Task: estimate the HSE result for oxygen-vacancy–hydrogen complex near the interface of an amorphous Al₂O₃ film on amorphous InGaZnO₄ (2.0 Å into the amorphous Al2O3 from interface 1) (remark: one site in one model; the passivant doesn't stay bonded at the defect; its depth differs with its charge).
Answer: total spin moment in charge state +2 1 μ_B, H–O bond length, the shortest bond of the H atom, in charge state +2 0.985 Å, IAO atomic charge of H for the defect in charge state +2 0.38 e and largest atomic Hirshfeld spin population, on Al, charge state +2 0.27 μ_B

Q: What does PBE0-D3(BJ) give for the gas-phase reaction AlH2(OEt) → AlH2 + OEt (remark: not checked against measurements)?
A: The DH_298 (bond dissociation enthalpy) is 452.6 kJ mol⁻¹ and the reaction entropy ΔS_r (298 K, 1 bar) is 164 J/(mol K).

Task: estimate the r²SCAN result for interstitial H next to interstitial O in diamond cubic Si (space group Fd-3m) (charge +1, Cs symmetry, local vibrational mode: the highest of 4, an asymmetric Si-H-Si stretch) (remark: rough, as the stretch pulls hard on its neighbours).
Answer: H→D isotope shift of the defect's harmonic vibrational frequency -559.3 1/cm and H/D wavenumber ratio in the harmonic approximation on deuteration of the defect 1.403

Q: What does r²SCAN+rVV10 give for Si dangling bond with two Si and one O back bonds near the interface of Si(001) with a HfO₂/SiO₂ stack (0.5 Å into the Si from interface 4, the lower (001) face of Si against SiO2, total charge 0, reaction: Si-H + H2O → Si-OH + H2) (remark: one path at one site in one model; more than one step, with one saddle converged; the products have a lower arrangement; not checked against measurements)?
A: The E_a,rev is 1.40 eV.